| compound | case | method | remark | nuclear quadrupole coupling constant C_Q of ¹⁷O [MHz] | EFG asymmetry parameter η |
|---|---|---|---|---|---|
| a-InGaZnO4 cooled at a rate of 270 × 10¹² K/s | O atom (bonded to 1 In and 2 Ga; 3.03 Å from the defect) at interstitial H (charge +1; as a hydroxyl; nearest metals Zn at 2.4 Å, Zn at 2.6 Å, In at 2.7 Å, Ga at 3.0 Å and In at 3.0 Å) | r²SCAN | such values missed their lab check; a learned potential made the glass; includes a lasting rearrangement of the glass | 5.22 | 0.59 |